Calculated properties

crystal & space group & case & lab value & theory & remark & result \\
\hline
alpha-quartz silicon dioxide & P3221, #154 & substitutional Zr impurity at the Si site adjacent to a substitutional Zr impurity at the Si site, charge +1, spin 1/2, about C1 symmetry, nucleus: Zr with 4 O at 1.91 to 2.10 Å, part of the defect, 2.1 Å from the atom with the most spin & - & DD-PBE0 on HSE06 geometries & the sign means little, as η is near 1 & ⁹¹Zr quadrupole coupling constant CQ -25.5 MHz \\
zircon-type hafnium orthosilicate & - & substitutional B impurity at the Si site adjacent to a substitutional N impurity at the O site, charge -1, spin 1/2, about Cs symmetry, nucleus: Si with 4 O at 1.62 to 1.63 Å, 4.12 Å from the atom with the most spin & - & DD-PBE0 on HSE06 geometries & - & spin density integrated over the atom's Voronoi cell 0.000 electrons \\
rhombohedral perovskite lanthanum aluminum oxide & - & substitutional Ca impurity at the La site, net spin moment: 2 μB for charge +1, 1 μB for charge 0 & - & DD-r2SCAN & from an extrapolated curve; such values missed their lab check & relaxation energy in charge state +1, from the equilibrium geometry of charge state 0 0.90 eV; Huang–Rhys S of the final charge state +1 after a vertical transition at the geometry of charge state 0 24 \\
fluorinated (010)-oriented beta-phase Ga2O3, fluorine areal density 11.6×10¹⁴ cm⁻² & - & top Ga atom (originally bonded to 3 F and 2 O) carrying 1 en (en = ethylenediamine), in-plane supercell area: 1.37 nm2 & - & r2SCAN+rVV10 & the surface is metastable, as it has a lower form & Bader net atomic charge (NAC) of Ga 2.05 e; combined Bader charge of the ligands 0.37 e; outward displacement of the Ga atom 0.15 Å; shortest surface bond of the Ga atom 1.86 Å; Nb(Ga–surface), remaining 5 \\
gallium(III) nitride & - & substitutional As impurity at the N site adjacent to a vacant N site, net spin moment: 1 μB for charge 0, 0 μB for charge -1 & - & r2SCAN & such values missed their lab check & relaxation energy in charge state 0, from the equilibrium geometry of charge state -1 0.64 eV; Huang–Rhys S of the final charge state 0 after a vertical transition at the geometry of charge state -1 22; 1D effective phonon energy ħΩ, charge 0, 0/-1 CCD 25 meV; relaxation energy in charge state -1, from the equilibrium geometry of charge state 0 0.63 eV; Huang–Rhys S of the final charge state -1 after a vertical transition at the geometry of charge state 0 19; 1D effective phonon energy ħΩ, charge -1, 0/-1 CCD 27 meV \\
O vacancy with added NH near the interface of Al2SiO5 on GaN(0001) & - & 0.8 Å into amorphous Al2SiO5 from interface 1 (Ga face, (0001), of GaN) & - & HISS & one site in one model; a lower structure may be missing; not checked against measurements & reaction energy for passivation exchanging atoms with gas-phase N2 and H2, Fermi level at mid-gap of GaN, exothermic negative -0.60 eV; passivation reaction energy (negative if exothermic) from NH3, releasing H2 (Fermi level at mid-gap of GaN) 0.63 eV \\
the aqueous cleavage of the Si-H bond of SiH2(CH3)-H (a cluster model of hydrogen-rich SiC or SiCO) by HF2⁻ & - & 3 further explicit waters, etchant at 1 mol/L, associative path & - & LC-ωPBE-D3(BJ)/SMD//B3LYP-D4 & this method missed its lab check & ΔGRC relative to isolated reactants (T = 25 °C) 28.7 kJ/mol; ΔG of TS1 for Si-F bond formation at 25 °C with respect to the separate reactants 84.1 kJ/mol; free energy of the adduct intermediate relative to the isolated reactants at 25 °C 80.3 kJ/mol; ΔGPC relative to isolated reactants (T = 25 °C) -45.4 kJ/mol \\
amorphous InGaZnO4 with an O vacancy, quenched at a rate of 3 K/ps & - & electron chemical potential at the CBM, 31 sampled sites that can bind excess electrons & - & HISS & a learned potential made the glass; not checked against measurements & site fraction with stable q = +2 35 % \\
α-Al2O3 & R-3c & Mg on Al's site, net spin 1 μB at charge 0 and 0 μB at charge -1 & Al2O3 (sapphire, R-3c): defect level above the valence band 0.7 eV (single crystal, for Mg, 220 to 300 K, acceptor, thermal energy to free trapped hole, compensated crystals after UV excitation, thermal recombination kinetics) & HISS & this method missed its lab check & acceptor ionization energy (-/0) 1.18 eV; (-/0) CTL below the CBM 8.26 eV \\
M-phase (P21/c) ZrO2 (001) film with 6 layers of metal ions and vacuum on both sides & - & bare 2×1 supercell of 54 Å² with 1 Be substituting for Zr and 1 O vacancy, dopants in cation layer 2 from the surface & - & one-shot HSE06 on r2SCAN+rVV10 orbitals and geometries & not checked against measurements; the k-mesh can miss a band edge & ionization energy (IE) on the side nearer the dopant atoms 8.82 eV; IE (face away from the dopants) 8.87 eV; depth of the conduction band minimum below the vacuum level of the face near the dopants 3.39 eV; electron affinity χ on the far side of the film 3.43 eV; theoretical bandgap (counting any surface states) 5.43 eV \\
bare (111)-oriented iridium surface & - & ordered monolayer of the thiol C6H6S (R-SH → RS* + ½ H2, R = phenyl), 4.49 molecules/nm², 2 per cell & - & rev-vdW-DF2 & - & average number of bonds to the surface 3 per molecule; mean molecule–substrate sulfur–iridium bond distance 2.51 Å \\
baddeleyite (zirconium oxide) & - & substitutional C impurity at the O site adjacent to a substitutional Ta impurity at the Zr site, charge 0, spin 1/2, on the O site with 4 Zr at a mean 2.21 Å, about C1 symmetry, nucleus: O with 3 Zr at 2.15 to 2.28 Å and 1 Ta at 2.21 Å, 2.54 Å from the atom with the most spin & - & HSE06 & this charge is never the stable one & isotropic hyperfine parameter a for ¹⁷O -22.8 MHz; axial component of the ¹⁷O hyperfine tensor, (A∥ − A_iso)/2 -9.35 MHz; ¹⁷O quadrupole coupling constant -1.55 MHz; η_EFG 0.47; spin density integrated over the atom's Voronoi cell 0.058 electrons; atomic s spin population ρs (PAW sphere) 0.003 electrons \\
monoclinic hafnium dioxide & P21/c, #14 & substitutional Ti impurity at the Hf site adjacent to a Li interstitial, most stable configuration of each charge state & - & HSE06 & the supercell may bias an open shell's anisotropy; not checked against measurements & thermodynamic transition level ε(0/-1) relative to the valence band maximum at a hydrostatic volumetric strain of -1.5% 4.962 eV; thermodynamic transition level ε(0/-1) relative to the valence band maximum at a hydrostatic volumetric strain of +1.5% 4.817 eV; Fermi level above EV at which the stable charge state changes between 0 and -1, with -2% biaxial strain in the (001) plane 5.088 eV; Fermi level above EV at which the stable charge state changes between 0 and -1, with +2% biaxial strain in the (001) plane 4.730 eV; CTL (0/-1) referenced to the valence band edge at -1% strain, uniaxial loading along [100] 4.949 eV; CTL (0/-1) referenced to the valence band edge at +1% strain, uniaxial loading along [100] 4.816 eV \\
isolated Ag_ad on H:Ge(100)-(2×1) (one Ge–H bond per dimer atom) & - & - & - & transition-state theory on PBEsol with r2SCAN+rVV10's prefactor & the same calculation in r2SCAN+rVV10 missed its lab check on barriers; the search for paths was incomplete; a lower route may have been missed; a saddle lies slightly off the traced path; it lies within the top layers, so is no ordinary adatom; it has partly or wholly broken a bond of the surface; relaxed in another spin state, of nearly the same energy; the prefactor is assumed, and may be tenfold off & adatom hop rate per path along the second-easiest diffusion direction at 25 °C 330 s⁻¹; adatom hop rate per path along the second-easiest diffusion direction at 100 °C 27000 s⁻¹; adatom hop rate per path along the second-easiest diffusion direction at 250 °C 4.2e+06 s⁻¹; adatom hop rate per path along the second-easiest diffusion direction at 400 °C 6.9e+07 s⁻¹ \\
reaction Rh(acac)3* + H* → Rh(acac)2* + Hacac* on Rh(211) precovered with 10.1 H per nm² & - & 1.78 nm² cell, Hacac: acetylacetone (enol), acac: acetylacetonate & - & harmonic transition-state theory on r2SCAN+rVV10//rev-vdW-DF2 & the same calculation in rev-vdW-DF2 missed its lab check on clean surfaces' barriers; the energy of spin polarization is rev-vdW-DF2's; the barrier may be too low, as DFT didn't follow the whole path; a lower path may have been missed; only an estimate, as no saddle converged; the slab's lower magnetic state isn't used; may be too fast, as any rise to the separated fragments isn't counted & log10 k_fwd (s⁻¹ per site, unit coverages) at 200 °C -10.5; log10 k_fwd (s⁻¹ per site, unit coverages) at 300 °C -6.4; log10 k_fwd (s⁻¹ per site, unit coverages) at 400 °C -3.4 \\
Hf0.5Zr0.5O2 on SiO2/Si(001) & - & O atom (bonded to 2 Si at 1.62 to 1.69 Å with an angle of 140°; 3.4 Å from the defect's centre; 1.0 Å into the amorphous SiO2 from the Si/SiO2 interface at the channel's upper face) at a Si dangling bond (backed by three Si) (charge -1; 0.2 Å into the Si from the Si/SiO2 interface at the channel's upper face) in a stack & - & HSE06 & one small model of the interface & O IAO charge (ground state) -0.90 e \\
4H-SiC & P63mc & Tc on Si's site, 4H polytype, charge 0, spin 1/2, on the quasi-cubic site of Si, about C1 symmetry, nucleus: Si with 4 C at 1.88 to 1.90 Å, 3.04 Å from the atom with the most spin & - & HSE06 & the isotropic part lacks core polarization & isotropic ²⁹Si hyperfine parameter A_iso -19.6 MHz; anisotropic part b of the silicon-29 hyperfine interaction (where A∥ = a + 2b) -1.75 MHz \\
β-Si3N4(0001) with 6.0 NH2 and 6.0 NH per nm² & - & band of the Si-N stretch of NH2 bonded to Si (3 modes per cell) at the reacting site before the step N-H* + SiPh(OMe)3 → N-SiPh(OMe)2* + MeOH, 1.5 nm² cell & - & PBEsol & - & mean internuclear distance r of the bonds taking part in the stretch 1.732 Å \\
aluminum nitride & - & substitutional Li impurity at the Al site adjacent to a substitutional Ti impurity at the Al site, charge 0, spin 1/2, about Cs symmetry, nucleus: Ti with 4 N at 1.84 to 1.93 Å, part of the defect, 4.97 Å from the atom with the most spin & - & DD-PBE0 on HSE06 geometries & transition-metal guests' couplings missed their lab check & ⁴⁷Ti Fermi contact term a_iso -0.67 MHz; axial component of the ⁴⁷Ti hyperfine tensor, (A∥ − a_iso)/2 -0.10 MHz \\
HF(ads) → F(ads) + H(ads) on Ru(0001) with 11.8 F atoms per nm² preadsorbed & - & periodic surface cell of 1.02 square nanometres & - & harmonic transition-state theory on RPBE//rev-vdW-DF2 & an adsorbed state may be short-lived & log10 of the forward rate constant in s⁻¹ at 200 °C -4.6; log10 of the forward rate constant in s⁻¹ at 300 °C -1.4; log10 of the forward rate constant in s⁻¹ at 400 °C 0.8 \\
silicon & - & substitutional Al adjacent to a Si interstitial, net spin moment: 1 μB for charge +2, 0 μB for charge +1 & - & DD-r2SCAN + one-dimensional multiphonon theory with HSE06 coupling & it has rearranged away from the named sites; other routes probably dominate; such values missed their lab check badly, and real capture can be far faster & σp (direct multiphonon, 300 K, q = +1) 1.9e-24 cm² \\
fluorinated monoclinic HfO2(-111), with 18.3 F per nm² & - & reaction Hf(dmae)* + F* + Hdmae(g) → Hf(dmae)2* + HF(g) (dmae = 2-dimethylaminoethoxide) at a top Hf atom (originally bonded to 6 F; already out on the surface, 6.3 Å from its lattice site), in a rebuilt form of the surface, 1.31 nm² cell & - & r2SCAN+rVV10 & not checked against measurements; includes a rearrangement of the surface; the last uptake includes an O atom's return to its site; the surface has many rebuilt forms, and lower ones may exist; the surface is metastable, as it has a lower form & reaction energy of the ligand's uptake -0.86 eV \\
In-Ga-Zn oxide (amorphous, 1:3:2 metal atomic ratio) & - & O atom (bonded to 2 In and 1 Ga; 2.61 Å from the defect) at an O vacancy (charge +2; the missing O was bonded to 2 Ga and 1 Zn; nearest metals Ga at 2.0 Å, Zn at 2.2 Å, Ga at 2.2 Å, Ga at 2.9 Å and Ga at 2.9 Å) & - & r2SCAN & such values missed their lab check; a learned potential made the glass & NQCC C_Q for ¹⁷O 4.97 MHz; quadrupolar asymmetry 0.53 \\
W(110) surface carrying 14.2 adsorbed sulfur atoms per nm², with no termination before adsorption & - & in-plane supercell area: 0.85 nm2 & - & r2SCAN+rVV10 & a rebuilt layer, which a real surface needn't reach; from a provisional projection & baseline mean ICOHP per surviving W–W back bond, prior to modification, surface W that goes on to bond 2 added S -2.60 eV; average back-bond ICOHP to W after surface modification (unbroken bonds, surface W with 2 added S) -2.32 eV \\